Calculated properties

Calculations on the Pd_Hf defect in polar orthorhombic HfO2 (Pca21, no. 29) with r2SCAN meta-GGA (remark: the spin is unsure) yield a number of unpaired electrons (q = +2) of 0.0, a number of unpaired electrons (q = +1) of 1, a number of unpaired electrons (q = 0) of 0.0, a number of unpaired electrons (q = -1) of 1, a number of unpaired electrons (q = -3) of 1 and a number of unpaired electrons (q = -4) of 0.0.
Calculations on the Ru_i defect in 2H-MoSe2 (P63/mmc, no. 194) with r²SCAN+rVV10 (remark: the spin is unsure; a lower state may be missing) yield a number of unpaired electrons (q = +2) of 0.0, a number of unpaired electrons (q = -1) of 1, a number of unpaired electrons (q = -2) of 0.0 and a Ru local moment for q = -1 (PAW sphere) of 0.41 μ_B.
Calculations on Sb on Se's site in GeAsSe (Pnna) with r²SCAN+rVV10 yield a number of unpaired electrons (q = +1) of 0.0, a number of unpaired electrons (q = 0) of 1, a number of unpaired electrons (q = -1) of 0.0 and a Sb local moment for q = 0 (PAW sphere) of 0.26 μ_B.
With r2SCAN meta-GGA, we obtain for the Ir_Al defect in InAl7N8 (Cm, no. 8) (ordered compound, not a random alloy, Wyckoff site 4b, 4 × N at d_avg = 1.90 Å) (remark: the spin is unsure) a number of unpaired electrons (q = +2) of 0.0, a number of unpaired electrons (q = +1) of 1, a number of unpaired electrons (q = 0) of 2, an Ir local moment for q = +1 (PAW sphere) of 0.55 μ_B and an Ir local moment for q = 0 (PAW sphere) of 1.19 μ_B.
With r2SCAN meta-GGA, we obtain for N on Si's site in diamond cubic Si (Fd-3m) a number of unpaired electrons (q = 0) of 1, a number of unpaired electrons (q = -1) of 0.0 and a N local moment for q = 0 (PAW sphere) of 0.06 μ_B.
Calculations on the Fe_W defect in tungstenite (WS2) (P63/mmc, no. 194) with r²SCAN+rVV10 yield a number of unpaired electrons (q = +1) of 1, a number of unpaired electrons (q = 0) of 2, a number of unpaired electrons (q = -1) of 3, a number of unpaired electrons (q = -2) of 4, a number of unpaired electrons (q = -3) of 5 and a Fe local moment for q = +1 (PAW sphere) of 0.82 μ_B.
With r2SCAN meta-GGA, we obtain for the Cr_B defect in cubic BAs (F-43m, no. 216) a number of unpaired electrons (q = +1) of 2, a number of unpaired electrons (q = 0) of 3, a number of unpaired electrons (q = -2) of 1, a Cr local moment for q = +1 (PAW sphere) of 2.18 μ_B, a Cr local moment for q = 0 (PAW sphere) of 2.56 μ_B and a Cr local moment for q = -2 (PAW sphere) of 0.73 μ_B.
Calculations on the W_i defect in cubic diamond (C) with r2SCAN meta-GGA (remark: the spin is unsure; a lower state may be missing) yield a number of unpaired electrons (q = +2) of 0.0, a number of unpaired electrons (q = +1) of 1, a number of unpaired electrons (q = 0) of 0.0, a number of unpaired electrons (q = -1) of 1, a W local moment for q = +1 (PAW sphere) of 0.34 μ_B and a W local moment for q = -1 (PAW sphere) of 0.58 μ_B.